DFT results

the second transition state in the aqueous cleavage of the Si-O bond of Si(OH)3-OSi(CH3)3 (a cluster model of a silylated oxide or low-k film) by H3PO4, 3 further explicit waters, etchant at 1 mol/L, associative path; at this point: H transfer | B3LYP-D4/C-PCM | Si-O distance (bond to the leaving group) 1.636 Å | magnitude of the imaginary frequency 479 cm-1
4H-SiC (P63mc) with Se on 1.56% of the C sites (7.6×10²⁰ cm⁻³), periodic array of neutral dopants, site beside 4 Si (hexagonal), at the undoped r2SCAN lattice, site symmetry m, no spin-orbit coupling | HSE06 on r2SCAN geometries (remark: not checked against measurements; another form is close in energy, and other methods may prefer it) | shift on doping of the fourth-lowest level into which the conduction band edge splits 0.135 eV | spectral weight of the fourth-lowest level into which the conduction band edge splits 7 %